First-principles data

Within DFT (r2SCAN), V2CaO6 (C2/m) is found to have a shear modulus of 43 GPa and a Young's modulus of 106 GPa.